{"formula": "Mo(110)-(2×1)-O (θ = 1/2, 3-fold hollow sites)", "case": "C atom (bonded to 2 H, O and C; C-O 1.47 Å, C-C 1.51 Å; one of 2 alike) of intact adsorbed Si(OEt)4, coverage 0.89 per nm²", "xc": "r2SCAN on r2SCAN+rVV10 geometries", "remark": "at best metastable, as a reacted form is lower", "ground-state QTAIM charge of C [e]": 0.39, "final-state Bader charge of C, including the core-hole charge [e]": -0.63, "Bader electrons gained by the adsorbate upon core-hole creation (overestimates the charge transfer)": 0.39, "range of initial-state C 1s core-level shifts among like atoms (max − min) [eV]": 0.09}
{"formula": "corundum (Al2O3)", "case": "As incorporated on the O sublattice (As_O)", "xc": "DFT (r2SCAN)", "number of unpaired electrons in the +4 charge state": 1}
{"formula": "gas-phase dissociative ionization e⁻ + Si(OMe)3(Me-amd) → Si(OMe)2(Me-amd)⁺ + OCH3 + 2 e⁻", "case": "Me-amd: N,N'-dimethylacetamidinato", "xc": "ωB97M-V//ωB97X-D3(BJ)", "remark": "not checked against measurements", "thermodynamic threshold energy at 0 K [eV]": 8.96}
{"formula": "amorphous HfO2 with 6.7 OH per nm²", "case": "Al atom (in C6H19AlN3; bonded to 3 N, and to O of the surface) of reacted Al(NMe2)3 (turned into C6H19AlN3 (with H from the slab, on Hf and O)), coverage 0.84 per nm²", "xc": "r2SCAN+rVV10", "remark": "one small patch, and a learned potential made the glass; other products may be lower", "d_min(Al–N) [Å]": 1.79, "length of the longest aluminum–nitrogen bond [Å]": 1.96, "adsorbate–substrate bond distance d(Al–O) [Å]": 1.74, "height above the topmost non-hydrogen atom of the adsorbate-free surface [Å]": 1.4}
{"formula": "splitting of chemisorbed CH3N(CH2)CH2 into adsorbed CH3N(CH)CH2 and a hydrogen adatom on Al-terminated NiAl(100)", "xc": "RPBE//rev-vdW-DF2", "reaction barrier measured from the adsorbed reactant [eV]": 1.03}
{"formula": "diamond cubic Si", "case": "Li–Au defect pair (Li_i–Au_Si), net spin 3 μB at charge +1 and 2 μB at charge 0", "xc": "hybrid DFT (HSE06)", "remark": "the spin is unsure; such barriers missed their lab check, and real ones can be far lower", "Marcus barrier for electron capture in charge state +1 [eV]": 1.64, "classical activation energy for hole capture at charge 0, from the CC diagram [eV]": 0.07, "hole capture barrier from Marcus theory (initial charge state 0) [eV]": 0.06}
{"formula": "hydroxylated monoclinic ZrO2(001), with 7.5 bridging OH per nm²", "case": "Al atom (in C4H10Al; bonded to 2 C, and to 2 O of the surface) of the adsorbed product of the step O-H* + AlEt3 → O-AlEt2* + C2H6, coverage 0.93 per nm²", "xc": "PBEsol ΔSCF on r2SCAN+rVV10 geometries", "remark": "its lab check passed, but had no case like this; its calibration, in a metal, may not carry over; the product may have lower forms", "Al 2p3/2 binding energy (referenced to the vacuum level of the adsorbate-free surface, calibrated to one measured line) [eV]": 77.24}
{"formula": "aqueous species Sr(C3H2O4)(OH)(H2O)5⁻", "case": "roughly dodecahedral, singlet, ligand bound by 2 carboxyl O; ligand, in any protonation state: malonate", "xc": "ωB97M-V/SMD//B3LYP-D4 with 12 explicit outer waters", "summed IAO partial charge of the outer waters [e]": -0.32}
{"formula": "4H-SiC with SiO2 films on its polar faces", "case": "C atom (bonded to 1 N at 1.47 Å and 3 Si at 1.87 to 1.90 Å; bonded to the added N; 0.7 Å into the 4H-SiC from the interface at the C face (000-1) of 4H-SiC) at a C dangling bond (backed by three Si) with added NH2 (charge 0; 0.6 Å into the amorphous SiO2 from the interface at the C face (000-1) of 4H-SiC) in a stack", "xc": "r2SCAN ΔSCF on HSE06 geometries", "remark": "atoms' shifts narrowly missed their lab check; one small model of the interface", "E_B(C 1s) − ⟨E_B⟩(C 1s inside defect-free 4H-SiC) [eV]": 0.99}
{"formula": "surface reaction SiH3Cl* → SiH2Cl* + H* on silicon-terminated Mo3Si(110) precovered with 3.7 N(CH3)2/nm²", "case": "1.35 nm² cell", "xc": "RPBE//rev-vdW-DF2", "remark": "an adsorbed state may be short-lived; the layer rearranges into a higher form than its reference, and a lower one may exist; the search may have missed a lower arrangement of the layer", "reaction barrier measured from the adsorbed reactant [eV]": 0.47}
{"formula": "pristine TiN (100) facet", "case": "surface N atom (bonded to 5 Ti, and to W of the adsorbate; level with the adsorbate-free surface's top heavy atom) beside reacted WCl6 (split into Cl4W (on N and Ti) and 2 × Cl (on Ti)), coverage 0.86 per nm²", "xc": "r2SCAN+rVV10", "remark": "other products may be lower", "d_min(N–Ti) [Å]": 1.99, "length of the longest nitrogen–titanium bond [Å]": 2.20, "d(N–W_ads) [Å]": 1.99}
{"formula": "CH3Cl adsorbed on Rh(100)", "xc": "r2SCAN+rVV10//rev-vdW-DF2", "remark": "the same calculation in rev-vdW-DF2 missed its lab check on binding energies", "ΔG of adsorption at 200 °C and a pressure of 10 Pa, harmonic adsorbate model [eV]": 0.28, "ΔG of adsorption at 300 °C and a pressure of 10 Pa, harmonic adsorbate model [eV]": 0.49, "ΔG of adsorption at 400 °C and a pressure of 10 Pa, harmonic adsorbate model [eV]": 0.70}
{"formula": "CH3NCH2CH(CH3)O adsorbed on Al/Cu-terminated θ-CuAl2(101)", "xc": "RPBE//rev-vdW-DF2", "remark": "the same calculation in rev-vdW-DF2 missed its lab check", "formation energy (gas-phase reference states: CH4, NH3, H2O, H2) [eV]": 3.91}
{"formula": "AlAs (F-43m) with a substitutional silicon concentration of 1.4×10²¹ cm⁻³ (6.25% of the aluminum sublattice)", "case": "periodic array of neutral dopants, at the undoped r2SCAN lattice, no spin-orbit coupling", "xc": "HSE06 on r2SCAN geometries", "remark": "not checked against measurements", "doping-induced valence band edge shift (aligned at the host cores) [eV]": -0.061, "Bloch character retained by the valence band edge [%]": 98, "projection of the VBM state onto Si [%]": 0.8, "doping-induced conduction band edge shift (aligned at the host cores) [eV]": -0.127, "Bloch spectral weight of the CB edge [%]": 98, "projection of the CBM state onto Si [%]": 6.8}
{"formula": "oxygen vacancy (V_O) in the vicinity of the HfO2/Si(001) interface", "case": "1.1 Å into the amorphous HfO2 from interface 1, the upper (001) face of Si against HfO2, total charge 0, reaction: the O vacancy + H2 → 2 H on its cations", "xc": "RPBE", "remark": "one path at one site in one model; the bonds that change differ from those named; more than one step, with one saddle converged; not checked against measurements", "transition-state energy relative to the isolated neutral site and gas-phase H2 [eV]": 1.33}
{"formula": "rutile TiO2 with 2 Ti replaced by In and 1 oxygen vacancy in a supercell of 16 formula units", "case": "lowest arrangement found, stress-free, space group P1", "xc": "DD-PBE0 on r2SCAN+rVV10 geometries", "remark": "not checked against measurements; the rutile cell can't hold a distortion that may lower it", "calculated E_gap [eV]": 3.48}